| Compound | System | Method | Remark | Work function Φ [eV] | ΔWF vs. unmodified surface [eV] |
|---|---|---|---|---|---|
| ruthenium (10$\bar{1}$0) surface, bare before adsorption, with 2.2 × 10¹⁴ O atoms/cm² adsorbed | 0.92 nm² surface cell | RPBE//r2SCAN+rVV10 | r2SCAN+rVV10 missed its lab check on level shifts; r2SCAN+rVV10's magnetism here may be an artefact | 4.86 | 0.29 |